Computed values

DD-RSH-CAM predicts that Pb on Dy's site in cubic Dy2O3 (on the 8a site with 6 O neighbours at a mean 2.28 Å) (remark: this method missed its lab check) has a maximum stable charge state of 1 e.

binary-encounter-Bethe (BEB) theory on Hartree-Fock orbitals with an ωB97M-V threshold predicts that gaseous NbF5(OMe2) (name: (dimethyl ether)pentafluoroniobium) (remark: not checked against measurements) has a total ionisation cross section σ_ion for 12 eV electrons of 0.0165 Å², a total ionisation cross section σ_ion for 15 eV electrons of 0.220 Å², a total ionisation cross section σ_ion for 20 eV electrons of 1.60 Å², a total ionisation cross section σ_ion for 30 eV electrons of 6.09 Å², a total ionisation cross section σ_ion for 50 eV electrons of 11.0 Å² and a total ionisation cross section σ_ion for 70 eV electrons of 13.1 Å².